r2SCAN on r2SCAN+rVV10 geometries run on OH-terminated α-cristobalite SiO2(101) bearing 4.9 single Si–OH groups per square nanometer, Al atom (bonded to 3 O, and to O of the surface) of intact adsorbed Al(OMe)3, adsorbate coverage of 0.61 per nm² finished: net Bader charge of the aluminum atom in the ground state = 2.48 e, Bader atomic charge q(Al) in the core-hole final state, hole charge counted = 2.96 e, increase in the adsorbate's Bader electron population with the core hole (an overestimate of the charge transfer) = 0.14